Computed values

w-Al0.83Sc0.17N:Lu with Lu at 12.5% of cation sites (σ = 0, monodomain, single SQS configuration, Al34Sc8Lu6N48) was studied in DFT (r2SCAN) (remark: not checked against measurements), where its piezoelectric tensor element e33 equals 2.22 C/m², its piezoelectric tensor element e31 equals -0.71 C/m², its piezoelectric tensor element e15 equals -0.25 C/m² and its e31,eff of a substrate-clamped thin film equals -1.93 C/m².

the transition state of the gas-phase ligand exchange Ir(acac)(cod) + AlH3 → IrH(cod) + AlH2(acac) (singlet path, step 2 of 2; acac: acetylacetonate, cod: 1,5-cyclooctadiene) was studied in ωB97X-D3(BJ), where its absolute frequency of the imaginary mode equals 59 cm^-1, its internuclear distance R(Ir–Al) of the additional bond between the two reactant fragments equals 2.43 Å, its Mayer bond order for the additional inter-reactant Ir-Al bond equals 0.58, its internuclear distance R(Ir–H) of the additional bond between the two reactant fragments equals 1.72 Å, its Mayer bond order for the additional inter-reactant Ir-H bond equals 0.48 and its Hirshfeld group charge Q of the atoms originating from the first reactant equals -0.13 e.

Within rev-vdW-DF2, the SiH3SiH2 adsorbate on the Si termination of CoSi2(111) with an existing CH2CHCH2 adlayer (6.3 CH2CHCH2 nm⁻²) (lateral cell area: 1.12 nm²) (remark: the surface itself rearranges; the layer rearranges into a higher form than its reference, and a lower one may exist; the search may have missed a lower arrangement of the layer) is found to have a minimum Si(ads)-Si(surf) bond distance of 2.46 Å, a maximum Si–H bond distance in the adsorbate of 1.50 Å and a Si–Si bond distance in the adsorbate of 2.36 Å.

the gas-phase dissociation GeMe3(SiH3) → GeMe2(SiH3) + CH3 was studied in CCSD(T)//ωB97X-D3(BJ) (remark: not checked against measurements), where its bond dissociation energy at 0 K equals 3.32 eV.